DFT results

Formula & Case & Method & Remark & Result \\
\hline
amorphous MoO$_{3}$ with an OH density of 4.1 nm⁻², as a model of native Mo oxide & HfCl4 adsorbed on a full inhibitor layer of bis(dimethylamino)dimethylsilane (bound by SiMe2(NMe2)2 + H* → SiC4H12N* + C2H7N; 2.0 per nm²), less one molecule per cell,, 1.46 nm² slab cell, gas phase at 10 Pa & transition-state theory on HSE06-D3(BJ)//r2SCAN+rVV10 & not checked against measurements; one patch of a glass that a learned potential made; with estimated vibrations & log10 of the equilibrium fractional coverage by the intact molecule, ignoring reactions (250 °C) -2.3 \\
bare NiSi(010), in the setting Pnma, whose b is the shortest axis & reaction Hf(NMe2)4 → C8H23HfN4* + H* (by C-H scission; Hf(NMe2)4 = tetrakis(dimethylamido)hafnium) at a full inhibitor layer of butanethiol (bound by BuSH → C4H9S* + H*; 4.4 per nm²), less one molecule per cell,, 1.13 nm² cell & rev-vdW-DF2//r2SCAN+rVV10 & not checked against measurements; a product has no bond to the surface, and might desorb; the inhibitors move aside, over an unknown barrier; the reference layer relaxed to a lower form; the slab has a lower form & reaction energy (from the separated reactants to the adsorbed products) 1.01 eV \\
hydroxyl-covered hexagonal La$_{2}$O$_{3}$(0001) (OH coverage 10.0 nm⁻²) & reaction O-H* + Ru(tmm)(CO)3 → O-Ru(CO)3(tmm·H)* (Ru(tmm)(CO)3 = tricarbonyl(trimethylenemethane)ruthenium), 1.20 nm² slab cell, gas phase at 10 Pa & transition-state theory on ωB97M-V//r2SCAN+rVV10 & r2SCAN+rVV10 missed its lab check on sticking probabilities; includes a rearrangement of the surface; the product can fall back, so it assumes a further step that takes 1 s; the saddle may be that of another motion; the slab has a lower form; the surface has many forms, and lower ones may exist; with estimated vibrations & log10 of the net rate per site in s⁻¹, ignoring competing reactions (150 °C) -14.1; log10 of the net rate per site in s⁻¹, ignoring competing reactions (250 °C) -14.3; log10 of the net rate per site in s⁻¹, ignoring competing reactions (350 °C) -14.5; log10 of the net rate per site in s⁻¹, ignoring competing reactions (450 °C) -14.5 \\
a-Al$_{2}$O$_{3}$ (7.2 OH/nm²) & reaction O-[C4H11Si]* + MoO2Cl2 → O-MoOCl2(O[C4H11Si])* at a full inhibitor layer of butylsilane (bound by SiH3(nBu) + H* → SiC4H11* + H2; 2.7 per nm²), 1.11 nm² periodic slab model & rev-vdW-DF2//r2SCAN+rVV10 & not checked against measurements; from a constrained structure, not a true saddle; one patch of a glass that a learned potential made; the slab has a lower form & transition-state energy (relative to the separated reactants) 0.21 eV; activation barrier (from the adsorbed state) 0.83 eV \\
W(110), with half a layer of O in threefold hollows (2×1) & reaction Ru(EtCp)2 → C14H17Ru* + H* (by C-H scission, on the surface's metal atoms; Ru(EtCp)2 = bis(ethylcyclopentadienyl)ruthenium) at a full inhibitor layer of (dimethylamino)trimethylsilane (bound by SiMe3(NMe2) → SiC3H9* + C2H6N*; 1.2 per nm²), less one molecule per cell,, 1.70 nm² cell & rev-vdW-DF2//r2SCAN+rVV10 & not checked against measurements & transition-state energy (relative to the separated reactants) -0.21 eV; activation barrier (from the adsorbed state) 0.80 eV; shift of the transition-state energy by the inhibitor (inhibited less uninhibited surface, each at its best site) 0.05 eV; reaction energy (from the separated reactants to the adsorbed products) -0.82 eV \\
a-SiO$_{2}$ (4.1 OH/nm²) & reaction [C6H5O3P]H* + MoO2Cl2 → [C6H5O3P]MoO2Cl* + HCl at a full inhibitor layer of phenylphosphonic acid (bound by PhPO3H2 + OH* → PC6H6O3* + H2O; 3.4 per nm²), 1.45 nm² slab cell, gas phase at 10 Pa & transition-state theory on rev-vdW-DF2//r2SCAN+rVV10 & not checked against measurements; one patch of a glass that a learned potential made; the slab has a lower form; with estimated vibrations & log10 of the net rate per site in s⁻¹, ignoring competing reactions (250 °C) -3.7; log10 of the net rate per site in s⁻¹, ignoring competing reactions (400 °C) -3.0; log10 of the net rate per site in s⁻¹, ignoring competing reactions (550 °C) -2.6 \\
a-Si$_{3}$N$_{4}$ with an areal density of 4.3 per nm² for NH$_{2}$ and 4.3 per nm² for NH & reaction [C8H17O3P]H* + Ru(EtCp)2 → [C8H17O3P]Ru(EtCp)* + EtCpH (Ru(EtCp)2 = bis(ethylcyclopentadienyl)ruthenium) at a full inhibitor layer of octylphosphonic acid (bound by OctPO3H2 + NH2* → PC8H18O3* + NH3; 4.3 per nm²), less one molecule per cell,, 1.16 nm² periodic slab model & ωB97M-V//r2SCAN+rVV10 & not checked against measurements; from a constrained structure, not a true saddle; its edge-sharing tetrahedra may be unusually reactive; one patch of a glass that a learned potential made; the reference layer relaxed to a lower form; the slab has a lower form & transition-state energy (relative to the separated reactants) 1.19 eV; activation barrier (from the adsorbed state) 1.92 eV \\
amorphous HfO$_{2}$ bearing 6.7 fluorine atoms per square nanometer & reaction MoO2Cl2 → MoO2Cl* + Cl* at a full inhibitor layer of (dimethylamino)trimethylsilane (bound by SiMe3(NMe2) + F* → C2H6N* + SiC3H9F; 2.5 per nm²), 1.19 nm² slab cell, gas phase at 10 Pa & transition-state theory on r2SCAN+rVV10 & not checked against measurements; from a constrained structure, not a true saddle; one patch of a glass that a learned potential made; the product can fall back, so it assumes a further step that takes 1 s; the slab has a lower form; with estimated vibrations & log10 of the net rate per site in s⁻¹, ignoring competing reactions (250 °C) -1.7; log10 of the net rate per site in s⁻¹, ignoring competing reactions (400 °C) -4.3; log10 of the net rate per site in s⁻¹, ignoring competing reactions (550 °C) -5.9 \\
disordered RuO$_{2}$ on Ru(0001) with an OH density of 3.8 nm⁻² (ruthenium native-oxide model) & full inhibitor layer of pyridine (bound by pyridine → pyridine*), grafting density 1.9 molecules/nm², 1.57 nm² simulation cell & rev-vdW-DF2//r2SCAN+rVV10 & r2SCAN+rVV10 missed its lab check on layers' densities and losses; its electronic state is in doubt; one more molecule would fit; one patch of a glass that a learned potential made & mean reaction energy per molecule -1.31 eV \\
wurtzite CoO(0001) with 5.7 bridging OH per nm² (a model of cobalt's native oxide) & reaction O-[C6H11]* + Ru(EtCp)2 → O-Ru(EtCp)* + [C6H11]EtCp* (Ru(EtCp)2 = bis(ethylcyclopentadienyl)ruthenium) at a full inhibitor layer of 3-hexyne (bound by hexyne + H* → C6H11*; 2.8 per nm²), less one molecule per cell,, 1.40 nm² cell & optB88-vdW//r2SCAN+rVV10 & not checked against measurements; this method nearly closes the oxide's gap & reaction energy (from the separated reactants to the adsorbed products) 0.66 eV \\
pristine TiN(100) & reaction [C4H9S]* + TiBr4 → Br* + [C4H9S]TiBr3 at a full inhibitor layer of butanethiol (bound by BuSH → C4H9S* + ½ H2; 5.6 per nm²), less one molecule per cell,, 1.78 nm² periodic slab model & rev-vdW-DF2//r2SCAN+rVV10 & not checked against measurements; other bonds change too; the reference layer relaxed to a lower form & reaction energy (from the separated reactants to the separated products) 0.94 eV \\
H–Si(110) (every top-layer Si singly H-terminated) & reaction Si-H* + RuO4 → Si-(RuO4·H)*, 1.25 nm² slab cell, gas phase at 10 Pa & transition-state theory on optB88-vdW//r2SCAN+rVV10 & r2SCAN+rVV10 missed its lab check on sticking probabilities; a lower path may exist; a lower, reacted state exists; an electron probably moves on adsorption & Arrhenius activation energy of the reaction from the adsorbed state (250 °C) 0.11 eV; log10 of the rate constant of the reaction from the adsorbed state in s⁻¹ (250 °C) 10.9 \\
amorphous WO$_{3}$ (OH coverage 4.1 nm⁻²) as native tungsten oxide, functionalized via O-H* + MoCl$_{5}$ → O-MoCl$_{4}$* + HCl & reaction MoCl4* + H2 → MoHCl3* + HCl, 1.46 nm² slab cell, gas phase at 10 Pa & transition-state theory on HSE06-D3(BJ)//r2SCAN+rVV10 & not checked against measurements; one patch of a glass that a learned potential made; the precursor's own reaction is doubtful & log10 of the net rate per site in s⁻¹, ignoring competing reactions (150 °C) -8.4; log10 of the net rate per site in s⁻¹, ignoring competing reactions (250 °C) -6.2; log10 of the net rate per site in s⁻¹, ignoring competing reactions (350 °C) -4.7; log10 of the net rate per site in s⁻¹, ignoring competing reactions (450 °C) -3.6 \\
bare TiC(100) & reaction Hf(NMe2)4 → C8H23HfN4* + H* (by C-H scission; Hf(NMe2)4 = tetrakis(dimethylamido)hafnium), 1.21 nm² cell & rev-vdW-DF2//r2SCAN+rVV10 & not checked against measurements & reaction energy (from the separated reactants to the adsorbed products) -1.63 eV \\
bare TiSi$_{2}$(001) in the C54 phase & reaction C6H6N* + H2 → aniline + H* at a full inhibitor layer of aniline (bound by aniline → C6H6N* + H*; 4.5 per nm²), 1.57 nm² periodic slab model & r2SCAN+rVV10 & the slab has a lower form & Bader charge of the reacting Ti atom at the transition state 1.42 e; Bader charge of the reacting N atom at the transition state -1.24 e \\
pristine p(2×2) Ge(100) with tilted dimers versus an amorphous SiO$_{2}$ surface with a coverage of 4.1 OH per nm² & initial uptake of (tert-butyl)phosphine with no inhibitor, gas-phase precursor at a pressure of 10 Pa & transition-state theory on optB88-vdW//r2SCAN+rVV10 (no better than guessing on published processes) & r2SCAN+rVV10 missed its lab check on sticking probabilities; first steps on ideal surfaces, not a film's selectivity; one patch of a glass that a learned potential made; the limits are for a further step that takes 1 s or no time; the slab has a lower form; this approach missed its lab check on selectivity; uptake on SiO2 may be too low; uptake on bare Ge may be too low & lower limit of log10 of the uptake rate on bare Ge over that on SiO2 (400 °C) 10.4; lower limit of log10 of the uptake rate on bare Ge over that on SiO2 (500 °C) 7.5; lower limit of log10 of the uptake rate on bare Ge over that on SiO2 (600 °C) 7.3; upper limit of log10 of the uptake rate on bare Ge over that on SiO2 (400 °C) 17.0; upper limit of log10 of the uptake rate on bare Ge over that on SiO2 (500 °C) 14.9; upper limit of log10 of the uptake rate on bare Ge over that on SiO2 (600 °C) 13.3 \\
hydroxylated wurtzite ZnO(0001) (5.6 bridging OH/nm²) & reaction MoCl5 → MoCl4* + Cl* at a full inhibitor layer of aniline (bound by aniline + OH* → C6H6N* + H2O; 4.9 per nm²), 1.44 nm² periodic slab model & r2SCAN+rVV10 & not checked against measurements; a structure isn't fully relaxed; from a constrained structure, not a true saddle; the polar slab has an unscreened field & transition-state energy (relative to the separated reactants) 6.19 eV; shift of the transition-state energy by the inhibitor (inhibited less uninhibited surface, each at its best site) 10.47 eV \\
clean (111) facet of Cu & reaction Hf(NMe2)4 → C8H23HfN4* + H* (by C-H scission; Hf(NMe2)4 = tetrakis(dimethylamido)hafnium) at a full inhibitor layer of 1,3-diisopropylimidazol-2-ylidene (bound by IiPr → IiPr*; 1.3 per nm²), 1.48 nm² slab cell, gas phase at 10 Pa & transition-state theory on optB88-vdW//r2SCAN+rVV10 & not checked against measurements; with estimated vibrations & Arrhenius activation energy of the reaction from the adsorbed state (250 °C) 1.55 eV; log10 of the rate constant of the reaction from the adsorbed state in s⁻¹ (250 °C) -5.1; log10 of the reverse rate constant in s⁻¹ (250 °C) 10.9; log10 of the reaction probability per collision (250 °C) -14.3 \\
clean (110) facet of Mo & reaction Mo(MeCp)(CO)2(NO) → O* + C8H7MoNO2* (Mo(MeCp)(CO)2(NO) = dicarbonyl(methylcyclopentadienyl)(nitrosyl)molybdenum) at a full inhibitor layer of aniline (bound by aniline → C6H6N* + ½ H2; 2.6 per nm²), less one molecule per cell,, 1.54 nm² periodic slab model & r2SCAN+rVV10 & not checked against measurements & transition-state energy (relative to the separated reactants) -6.26 eV; activation barrier (from the adsorbed state) 0.08 eV; shift of the transition-state energy by the inhibitor (inhibited less uninhibited surface, each at its best site) 0.52 eV; reaction energy (from the separated reactants to the adsorbed products) -9.93 eV \\
clean (0001) facet of Ru & reaction [C3H4F3S]* + Ru(EtCp)2 → EtCp* + [C3H4F3S]Ru(EtCp) (Ru(EtCp)2 = bis(ethylcyclopentadienyl)ruthenium) at a full inhibitor layer of CF3C2H4SH (bound by CF3C2H4SH → C3H4SF3* + ½ H2; 5.7 per nm²), less one molecule per cell,, 1.57 nm² slab cell, gas phase at 10 Pa & transition-state theory on rev-vdW-DF2//r2SCAN+rVV10 & not checked against measurements; an inhibitor lifts off the surface, over an unknown barrier; from a constrained structure, not a true saddle; includes a rearrangement of the surface; the final products' energy is unknown; the reference layer relaxed to a lower form; the top may be a constrained point on the way into the layer; with estimated vibrations & log10 of the net rate per site in s⁻¹, ignoring competing reactions (150 °C) -43.3; log10 of the net rate per site in s⁻¹, ignoring competing reactions (250 °C) -35.3; log10 of the net rate per site in s⁻¹, ignoring competing reactions (350 °C) -29.9 \\
clean (111) facet of Rh & tetrakis(dimethylamido)hafnium adsorbed on a full inhibitor layer of butanethiol (bound by BuSH → C4H9S* + ½ H2; 7.0 per nm²), 0.99 nm² periodic slab model & r2SCAN+rVV10 & not checked against measurements; r2SCAN+rVV10's magnetism here may be an artefact & molecular adsorption energy (negative if bound) -0.53 eV \\
bare Ir(111) & reaction MoO2Cl2 → MoO2Cl* + Cl* at a full inhibitor layer of (dimethylamino)trimethylsilane (bound by SiMe3(NMe2) → SiC5H14N* + ½ H2; 1.9 per nm²), 1.59 nm² cell & optB88-vdW//r2SCAN+rVV10 & not checked against measurements; the inhibitors move aside, over an unknown barrier & reaction energy (from the separated reactants to the adsorbed products) -1.18 eV \\
bare W$_{2}$N(001) with the tetragonal β-Mo$_{2}$N structure & tricarbonyl(trimethylenemethane)ruthenium adsorbed, 1.46 nm² periodic slab model & rev-vdW-DF2//r2SCAN+rVV10 & not checked against measurements; its electronic state is in doubt; the adsorbed molecule has a nearly broken bond; the slab has a lower form & molecular adsorption energy (negative if bound) -4.31 eV \\
clean (0001) facet of Co & reaction Ru(EtCp)2 → C14H17Ru* + H* (by C-H scission; Ru(EtCp)2 = bis(ethylcyclopentadienyl)ruthenium) at a full inhibitor layer of trimethoxy(propyl)silane (bound by Si(nPr)(OMe)3 → SiC6H15O3* + ½ H2; 1.4 per nm²), less one molecule per cell,, 1.47 nm² periodic slab model & r2SCAN+rVV10 & not checked against measurements & reaction energy (from the separated reactants to the adsorbed products) -0.86 eV \\
OH/H-terminated Si$_{0.5}$Ge$_{0.5}$(100) (Si-OH and Ge-H on every dimer, alternating from side to side along the row) & Mo(CO)6 adsorbed, 1.22 nm² slab cell, gas phase at 10 Pa & transition-state theory on optB88-vdW//r2SCAN+rVV10 & not checked against measurements; one random arrangement of the alloy & log10 of the equilibrium fractional coverage by the intact molecule, ignoring reactions (250 °C) -7.1 \\
bare Mo(110) versus chlorinated monoclinic HfO2(-111), with 2.3 terminal Cl and 6.9 bridging Cl per nm² & initial uptake of bis(ethylbenzene)molybdenum with no inhibitor, gas-phase precursor at a pressure of 10 Pa & transition-state theory on optB88-vdW//r2SCAN+rVV10 (no better than guessing on published processes) & r2SCAN+rVV10 missed its lab check on sticking probabilities; first steps on ideal surfaces, not a film's selectivity; this approach missed its lab check on selectivity; uptake on Mo(110) may be too high; uptake on chlorinated HfO2 may be too low & log10 of the uptake rate on Mo(110) over that on chlorinated HfO2 (150 °C) 10.4; log10 of the uptake rate on Mo(110) over that on chlorinated HfO2 (250 °C) 9.3; log10 of the uptake rate on Mo(110) over that on chlorinated HfO2 (350 °C) 8.5 \\